Calculated properties

rhombohedral InGa6N7 (R3), neutral interstitial N, 28-atom cell by HSE06 (remark: doubtful) => calculated largest spacing between adjacent energy levels near the Fermi level 1.273 eV
ScNiPt4 (Cmmm) by r²SCAN => electronic density of states near the Fermi level (within about 0.4 eV) 0.784 states/eV per atom